DFT (r2SCAN) run on tetragonal Mo2ThO8 in P4/mcc finished: bulk modulus = 30 GPa